Formula; Space group; Case; Method; Computed bandgap [eV]; measured
hexagonal Sc3Pt2Sn3; P-62m, no. 189; -; DFT-r2SCAN; 0.00; -
CdSn3Se4; P4/mmm; (110) surface, 8.8 Å film; BLYP; 0.00; -
rhombohedral CdI2; R-3m, no. 166; free-standing 2D crystal, layer count 2; rVV10; 2.12; bulk CdI2 (phase not stated): band gap 3.5 eV
KHBr2; P63/mmc; (11-20) surface, 7.7 Å film; DFT-r2SCAN; 5.18; -